Li2Zr(CN2)3 (No. 167)
functional: r2SCAN+rVV10
highest ¹⁴N NQR frequency: 0.595 MHz

Mg3GaN3 (No. 160)
functional: a calculation of effective masses (r2SCAN on HSE06's structure, without spin-orbit coupling)
average hole effective mass (r2SCAN): 4.10 m_0
m*_DOS,e: 0.19 m_0
effective electron mass mn* in the direction of lowest mass: 0.18 m_0
electron effective mass in the heaviest direction: 0.21 m_0
energy of the next band above the CBM at the same k-point, relative to the CBM: 2.76 eV
hole DOS mass: 9.25 m_0

WSeBr4 (No. 9)
functional: r2SCAN meta-GGA
r2SCAN high-frequency relative permittivity: 5.65

GeIBr (No. 62)
functional: HSE06 hybrid DFT
computed smallest valence-to-conduction band separation at the same k-point: 2.84 eV